DFT results

Task: estimate the DFT (r2SCAN) result for a (10-17) slab of Hf1 La4 N5 [R-3m].
Answer: work function 2.31 eV

Task: estimate the DFT (r2SCAN) result for a (0 1 1) slab of Os2 P1 Tb1 [P21/c].
Answer: work function 2.77 eV